Computed values

Compound & System & Method & Remark & Reaction enthalpy at 298 K [eV] \\
\hline
reaction Ru(acac)2(CO)2(g) + 19/2 O2(g) → Ru(s) + 6 CO2(g) + 6 CO(g) + 7 H2O(g) & acac: acetylacetonate & ωB97M-V with measured sublimation enthalpies & this method missed its lab check & -36.73 \\
overall ALD reaction MoI$_4$(g) + 2 HCHO(g) → Mo(s) + 2 CO(g) + 4 HI(g) & - & ωB97M-V with measured sublimation enthalpies & this method missed its lab check & -0.32 \\
the reaction Ir(EtCp)(cod)(g) + 81/2 O3(g) → Ir(s) + 15 CO2(g) + 81/2 O2(g) + 21/2 H2O(g) & cod: 1,5-cyclooctadiene & ωB97M(2) with measured sublimation enthalpies & the same calculation in ωB97M-V missed its lab check & -161.70 \\
reaction Ti(N(CH3)2)3Cp(g) + 2 SiH2I2(g) → TiSi2(s) + CpH(g) + 3 CH3NCH2(g) + H2(g) + 4 HI(g) & - & ωB97M-V with measured sublimation enthalpies and rev-vdW-DF2's formation energy of the solid & this method missed its lab check & 5.36 \\
Rh deposition reaction RhH(PF$_3$)$_4$ (g) + 1/8 (CH$_3$)$_3$CNH$_2$ (g) → Rh (s) + 4 PF$_3$ (g) + 1/2 CH$_4$ (g) + 1/8 NH$_3$ (g) & - & ωB97M-V with measured sublimation enthalpies & this method missed its lab check & 1.18 \\
reaction RhH(PF3)4(g) + AlI3(g) + H2(g) → RhAl(s) + 4 PF3(g) + 3 HI(g) & - & ωB97M(2) with measured sublimation enthalpies and rev-vdW-DF2's formation energy of the solid & the same calculation in ωB97M-V missed its lab check & 2.86 \\
reaction 10 Al(CH3)2Cl(g) + TiF4(g) + 7/2 H2(g) → TiAl(s) + 4 Al(CH3)2F(g) + 5 Al(CH3)Cl2(g) + 7 CH4(g) & - & CCSD(T) with measured sublimation enthalpies and rev-vdW-DF2's formation energy of the solid & - & -4.88 \\
the reaction Co(acac)2(g) + 2 SiH2I2(g) → CoSi2(s) + 2 CH3CCH(g) + 2 HCHO(g) + 2 CO(g) + H2(g) + 4 HI(g) & acac: acetylacetonate & ωB97M-V with measured sublimation enthalpies and rev-vdW-DF2's formation energy of the solid & this method missed its lab check & 8.15 \\
reaction ScCp2Cl(g) + 12 Al(CH3)2Cl(g) → Al3Sc(s) + 2 AlCp(g) + 6 Al(CH3)Cl2(g) + AlCl(g) + 18 CH3(g) & - & ωB97M-V with measured sublimation enthalpies and rev-vdW-DF2's formation energy of the solid & this method missed its lab check & 36.83 \\
reaction of gaseous MoCl$_5$ with 13/4 SiH$_3$Cl(g) to give solid MoSi$_2$, 5/4 SiCl$_4$(g), 13/4 H$_2$(g) and 13/4 HCl(g) & - & ωB97M(2) with measured sublimation enthalpies and rev-vdW-DF2's formation energy of the solid & the same calculation in ωB97M-V missed its lab check & -3.96 \\
conversion of 2 PtCl2(CO)2 and 8 SiHCl3 gas molecules into one formula unit of solid Pt2Si plus 7 SiCl4, 4 CO and 4 H2 in the gas phase & - & ωB97M-V with measured sublimation enthalpies and rev-vdW-DF2's formation energy of the solid & this method missed its lab check & -5.31 \\
reaction Ti(N(CH3)2)2Cl2(g) + 7 AlH3(N(CH3)3)(g) → Al3Ti(s) + 2 AlH2(N(CH3)2)(g) + 2 AlH2Cl(g) + 7 N(CH3)3(g) + 13/2 H2(g) & - & CCSD(T) with measured sublimation enthalpies and rev-vdW-DF2's formation energy of the solid & - & 3.05 \\
reaction 3 Ir(CH2CHCH2)3(g) + 10 SiH3Cl(g) → Ir3Si5(s) + 9 CH3CHCH2(g) + 5 SiCl2(g) + 21/2 H2(g) & - & ωB97M-V with measured sublimation enthalpies and rev-vdW-DF2's formation energy of the solid & this method missed its lab check & -4.92 \\
reaction TaCl5(g) + 2 SiCl4(g) + 13/2 H2(g) → TaSi2(s) + 13 HCl(g) & - & ωB97M-V with measured sublimation enthalpies and rev-vdW-DF2's formation energy of the solid & this method missed its lab check & 7.91 \\
reaction 6 Al(CH3CH(CH2)CH3)3(g) + Ru(CO)5(g) → RuAl6(s) + 9 CH3CH(CH3)CH3(g) + 9 CH3C(CH2)CH3(g) + 5 CO(g) & - & ωB97M-V with measured sublimation enthalpies and rev-vdW-DF2's formation energy of the solid & this method missed its lab check & 0.32 \\
reaction Co(Me-amd)2(g) + Al(CH3)3(g) → CoAl(s) + 2 CH3CN(g) + 5/2 C2H4(g) + 2 HCN(g) + 9/2 H2(g) & Me-amd: N,N'-dimethylacetamidinate & ωB97M-V with measured sublimation enthalpies and rev-vdW-DF2's formation energy of the solid & this method missed its lab check & 4.05 \\
reaction TaCp(CO)4(g) + 9/2 [Al(CH3)2Cl]2(g) + 5 H2(g) → Al3Ta(s) + 6 Al(CH3)3(g) + CpH(g) + 4 CO(g) + 9 HCl(g) & - & ωB97M-V with measured sublimation enthalpies and rev-vdW-DF2's formation energy of the solid & this method missed its lab check & 17.97 \\
heterogeneous reaction WF$_6$(gas) + 3 H$_2$(gas) → W(solid) + 6 HF(gas) & - & ωB97M(2) with measured sublimation enthalpies & the same calculation in ωB97M-V missed its lab check & 2.20 \\
the reaction PtF6(g) + 3 SiH3CH3(g) → PtSi(s) + 2 SiF3CH3(g) + 9/2 H2(g) + CH3(g) & - & ωB97M-V with measured sublimation enthalpies and rev-vdW-DF2's formation energy of the solid & this method missed its lab check & -19.17 \\
reaction 2/3 Ru3(CO)12(g) + 3/2 Si2H6(g) → Ru2Si3(s) + 8 CO(g) + 9/2 H2(g) & - & ωB97M(2) with measured sublimation enthalpies and rev-vdW-DF2's formation energy of the solid & the same calculation in ωB97M-V missed its lab check & 1.10 \\
reaction CoH(PF3)4(g) + SiH3CH3(g) → CoSi(s) + 4 PF3(g) + 3/2 H2(g) + CH4(g) & - & ωB97M(2) with measured sublimation enthalpies and rev-vdW-DF2's formation energy of the solid & the same calculation in ωB97M-V missed its lab check & 2.49 \\